* trigonal Zn$_{6}$SeS$_{5}$ (P31m): r2SCAN highest phonon frequency at q = 0 for the cell used in the calculation 331.7 cm^-1, mixing energy relative to ZnS and ZnSe in the P63mc structure 3.695 meV/atom
* tetragonal La$_{5}$ScRh$_{2}$Zn$_{4}$ (I4mm): PET-MAD-S 1.6 (machine-learned potential) highest phonon frequency at q = 0 for the cell used in the calculation 173.5 cm^-1
* NiPt4 (C2/m): PET-OMat-S (machine-learned potential) highest phonon frequency at q = 0 for the cell used in the calculation 246.8 cm^-1
* monoclinic BaMnSO (P2$_{1}$/m), +2% equibiaxial strain in (010): PBEsol (remark: doubtful: it relaxed to a cell whose proportions differ from the given one's by over 8%) highest phonon frequency at q = 0 for the cell used in the calculation 625.3 cm^-1, largest local spin magnetic moment μ$_{spin}$ 3.481 Bohr magnetons, E$_{strain}$ 7.046 meV/atom, half-trace of the in-plane stress tensor (compression negative) 2.832 GPa
* trigonal TiAsPO$_{6}$F$_{2}$ (P3m1): rVV10 highest phonon frequency at q = 0 for the cell used in the calculation 1050 cm^-1
* cubic InN (indium nitride) (F$\bar{4}$3m): r2SCAN highest phonon frequency at q = 0 for the cell used in the calculation 573.9 cm^-1
* orthorhombic TaSi$_{2}$ (tantalum disilicide) (Fddd): MACE-MPA-0 (machine-learned potential) highest phonon frequency at q = 0 for the cell used in the calculation 360.4 cm^-1
* orthorhombic Mg$_{2}$CdSe$_{3}$ (Cmc2$_{1}$): PBEsol highest phonon frequency at q = 0 for the cell used in the calculation 282.6 cm^-1, mixing energy relative to CdSe and MgSe in the P63mc structure 2.126 meV/atom
* beryllium silver tin telluride BeAg2SnTe4 (I-4, No. 82): PBEsol highest phonon frequency at q = 0 for the cell used in the calculation 438.3 cm^-1, direction-averaged hole mass m$_{h}$ (harmonic mean) 0.244 mₑ
* PdPt5Cu2 (I4/mmm): r2SCAN highest phonon frequency at q = 0 for the cell used in the calculation 237.2 cm^-1, mixing energy relative to Pd$_{3}$Cu and Pt$_{3}$Cu in the Pm$\bar{3}$m structure -4.822 meV/atom
* orthorhombic LaPd$_{2}$Au$_{2}$Ag (Imm2): PET-MAD-S 1.6 (machine-learned potential) highest phonon frequency at q = 0 for the cell used in the calculation 223.8 cm^-1
* tetragonal RbIF (I4/mmm): HISS highest phonon frequency at q = 0 for the cell used in the calculation 256.8 cm^-1
* rhombohedral K$_{3}$RbBeP$_{2}$ (R3m): r2SCAN highest phonon frequency at q = 0 for the cell used in the calculation 867.9 cm^-1, mixing energy relative to Rb$_{4}$BeP$_{2}$ and K$_{4}$BeP$_{2}$ in the R$\bar{3}$m structure 6.085 meV/atom
* monoclinic ordered SrMgSi$_{0.75}$Ge$_{0.25}$ (Pm): r2SCAN highest phonon frequency at q = 0 for the cell used in the calculation 277.3 cm^-1, mixing energy relative to SrMgSi and SrMgGe in the Pnma structure 0.025 meV/atom
* orthorhombic Ag$_{2}$TiSTe$_{2}$ (Cmc2$_{1}$): r2SCAN (remark: doubtful: a reported test of magnetic order or of stability may not show what is said of it) highest phonon frequency at q = 0 for the cell used in the calculation 396.8 cm^-1
* SbSeBr (Cmc21): r²SCAN+D3(BJ) highest phonon frequency at q = 0 for the cell used in the calculation 220.3 cm^-1
* tetragonal MgInI$_{2}$Cl (P4/mmm): HSE06 highest phonon frequency at q = 0 for the cell used in the calculation 344.5 cm^-1
* Ca-La-Y-Zn compound Ca2LaYZn2 (Pm, No. 6): SevenNet-0 (machine-learned potential) highest phonon frequency at q = 0 for the cell used in the calculation 151.8 cm^-1, mixing energy relative to CaLaZn and CaYZn in the I4mm structure 4.837 meV/atom
* tetragonal La$_{2}$O$_{2}$S (lanthanum oxysulfide) (I4/mmm): PBEsol highest phonon frequency at q = 0 for the cell used in the calculation 559.9 cm^-1
* Al2Se2S (Cm): r²SCAN+D3(BJ) highest phonon frequency at q = 0 for the cell used in the calculation 507.1 cm^-1, mixing energy relative to Al$_{2}$Se$_{3}$ and Al$_{2}$S$_{3}$ in the P3m1 structure 5.664 meV/atom
* orthorhombic ordered Mg$_{0.5}$Hg$_{0.25}$Zn$_{0.25}$Te$_{0.25}$Se$_{0.75}$ (Pmm2): r2SCAN highest phonon frequency at q = 0 for the cell used in the calculation 288.7 cm^-1, mixing energy relative to Mg$_{2}$HgZnTe$_{4}$ and Mg$_{2}$HgZnSe$_{4}$ in the Pmm2 structure 14.60 meV/atom
* tetragonal Cd$_{2}$ZnSe$_{2}$Te (I$\bar{4}$m2): PET-OMAD-S+D3(BJ) (machine-learned potential) highest phonon frequency at q = 0 for the cell used in the calculation 205.0 cm^-1
* PtCoNi2Ge2 (P4mm): MACE-MPA-0 (machine-learned potential) highest phonon frequency at q = 0 for the cell used in the calculation 307.7 cm^-1, mixing energy relative to PtNi$_{3}$Ge$_{2}$ and PtCo$_{3}$Ge$_{2}$ in the P4mm structure 2.446 meV/atom
* monoclinic Mg$_{2}$Hg$_{4}$SeS$_{5}$ (Cm): HSE06 highest phonon frequency at q = 0 for the cell used in the calculation 337.9 cm^-1, mixing energy relative to MgHg$_{2}$S$_{3}$ and MgHg$_{2}$Se$_{3}$ in the Imm2 structure 7.504 meV/atom
* monoclinic Ag$_{2}$CdSnSe$_{4}$ (Pm): PET-OMAD-S (machine-learned potential) highest phonon frequency at q = 0 for the cell used in the calculation 228.4 cm^-1
* tetragonal Na$_{2}$CdPbO$_{4}$ (I$\bar{4}$2m): MACE-MPA-0 (machine-learned potential) highest phonon frequency at q = 0 for the cell used in the calculation 525.6 cm^-1
* monoclinic Ca$_{3}$Mg$_{3}$N$_{4}$ (C2): PBEsol highest phonon frequency at q = 0 for the cell used in the calculation 505.1 cm^-1
* triclinic ordered GaAlTe$_{0.5}$S$_{1.5}$Se (P1): PBEsol highest phonon frequency at q = 0 for the cell used in the calculation 476.0 cm^-1, mixing energy relative to GaAlS$_{2}$Se and GaAlTe$_{2}$Se in the Cm structure 12.94 meV/atom
* monoclinic BiSb$_{3}$Te$_{6}$ (Cm): r²SCAN+D3(BJ) highest phonon frequency at q = 0 for the cell used in the calculation 170.1 cm^-1, mixing energy relative to Sb$_{2}$Te$_{3}$ and Bi$_{2}$Te$_{3}$ in the P$\bar{3}$m1 structure 1.642 meV/atom
* monoclinic ordered LiIn$_{0.5}$Al$_{0.5}$Se$_{0.5}$S$_{1.5}$ (Cm): HSE06 highest phonon frequency at q = 0 for the cell used in the calculation 453.4 cm^-1, mixing energy relative to Li$_{2}$InAlSe$_{4}$ and Li$_{2}$InAlS$_{4}$ in the I$\bar{4}$2m structure 3.258 meV/atom
* trigonal Sr$_{2}$CaS$_{3}$ (P$\bar{3}$m1): r2SCAN highest phonon frequency at q = 0 for the cell used in the calculation 293.1 cm^-1
* monoclinic BiSbTe$_{3}$ (C2/m): r²SCAN+D3(BJ) highest phonon frequency at q = 0 for the cell used in the calculation 163.4 cm^-1, mixing energy relative to Sb$_{2}$Te$_{3}$ and Bi$_{2}$Te$_{3}$ in the P$\bar{3}$m1 structure 1.807 meV/atom